## ZrPb (Pm-3m), at the lattice parameters of LiPb
GGA-PBEsol results
remark: without LO-TO splitting
highest Γ-point phonon frequency: 168 cm^-1

## ZnSn3O4 (P4/mmm)
MACE-MPA-0 (machine-learned potential) results
remark: without LO-TO splitting
highest Γ-point phonon frequency: 532 cm^-1

## EuZrO2S (P4/mmm)
MACE-MPA-0 (machine-learned potential) results
remark: without LO-TO splitting
highest Γ-point phonon frequency: 448 cm^-1

## Ru4Ge3Pb (R3)
PET-OMat-S (machine-learned potential) results
remark: without LO-TO splitting
highest Γ-point phonon frequency: 263 cm^-1